First-principles data

At the r²SCAN level, LaGe$_2$ (P6/mmm) (remark: doubtful: it includes the strain energy of another functional's geometry) shows a formation energy from the elements of -0.68 eV/atom. At the PET-OMat-S (machine-learned potential) level, AuAgCo$_2$Fe$_4$ (Pmmm) (superlattice, 2/2 stacking) shows a formation energy from the elements of 0.15 eV/atom.